Computed values

HSE run on C vacancy near the interface of SiO2 on 4H-SiC(11-20), site coordinated to 4 Si in the 4H-SiC layer, at a distance of 3.8 Å from interface 1 (remark: one site in one model; this method missed its lab check) finished: isotropic Si-29 hyperfine coupling constant of the atom with the largest spin density, charge state -1 = -306.4 MHz
HSE run on Ge vacancy near the interface of SiO2 on relaxed Si0.75Ge0.25(001), depth in Si0.75Ge0.25 = 7.9 Å relative to interface 1, first-shell neighbours 1×Ge, 3×Si (remark: one site in one model; this method missed its lab check) finished: isotropic Si-29 hyperfine coupling constant of the atom with the largest spin density, charge state +1 = -302.7 MHz
HSE run on a Si vacancy near the interface of HfO2 on Si(001), 8.5 Å into the Si from interface 1, the upper (001) face of Si against HfO2, at a site bonded to 4 Si (remark: one site in one model; this method missed its lab check) finished: isotropic Si-29 hyperfine coupling constant of the atom with the largest spin density, charge state +1 = -279.8 MHz